compound	space group	system	method	remark	result
Ca2Mg2HfScGe4	Amm2	biaxially strained by +1.6% in the (001) plane, cell otherwise fixed	DFT-PBE	-	theoretical bandgap 0.00 eV
Hf3InN4	Pm-3m	-	DFT-PBEsol	-	arithmetic mean of the Voigt and Reuss shear moduli 120.8 GPa; aggregate Young's modulus Y (VRH) 310.7 GPa; c11 489.0 GPa; c12 118.2 GPa; c44 90.07 GPa; VRH Poisson's ratio 0.286
delafossite LuAgO2	-	+1.5% uniaxial deformation along [11-20]	optB88-vdW	without LO-TO splitting	top zone-centre optical mode 587 cm-1
PtNiO4	C2/m	-1% biaxial strain in the (100) plane	rev-vdW-DF2	-	volume per atom 10.9 Å³/atom